First-principles data

[HSE06 without dispersion (on r²SCAN+rVV10's structures)] Ge2HSi in P1, No. 1, scheme: MBD-FI, parts: layers: exfoliation energy per unit area from dispersion-uncorrected HSE06 = -1.3 meV/Å^2
[HSE06 without dispersion (on r²SCAN+D4's structures)] AsO2S4Sb3 in P1, No. 1, scheme: MBD-FI, parts: layers: exfoliation energy per unit area from dispersion-uncorrected HSE06 = 3.1 meV/Å^2